Calculated properties

According to LDA, LiCaCoH6 in F-43m has a static εr of 11.2.

At the r²SCAN level, FrAu2CuSe2 in C2/m shows a static εr of 7.5.

According to GGA-PBEsol, α-quartz germanium(IV) oxide ((0001)-plane biaxial strain: +1.5%) has a static εr of 6.3. Experimentally, unstrained GeO2 (phase not stated) has a static permittivity of 7.44 (in the basal plane, 298 K, infrared).

At the r²SCAN level, AlNO2Zn2 in Cmc2_1, No. 36 shows a static εr of 8.9.

At the GGA-PBEsol level, F2LaLu3N2Se2 in Cm, No. 8 shows a static εr of 15.3.

According to r²SCAN, S2SeTeZn4 in Pm, No. 6 (ε_[100] = -0.8%, uniaxial) has a static εr of 9.4.

According to r²SCAN, Cs2SrZn2Se4 in C2/m has a static εr of 9.6.

At the GGA-PBEsol level, AlAuS2 in C2/c, No. 15 ((001)-plane biaxial strain: -1.5%) (remark: doubtful) shows a static εr of 12.5.

At the GGA-PBEsol level, Cl6GeRbSc in P312, No. 149 shows a static εr of 10.8.

At the GGA-PBEsol level, Ba3Cd2MgO6 in C2, No. 5 shows a static εr of 17.0.

According to r2SCAN+D4, cubic calcium difluoride (ε_[110] = +2%, uniaxial) has a static εr of 7.3. When unstrained CaF2 (Fm-3m) is measured, the static permittivity is 6.76 (at 100 kHz).

According to r²SCAN, SrV2O6 in C2/m (at 6 GPa) has a static εr of 21.8.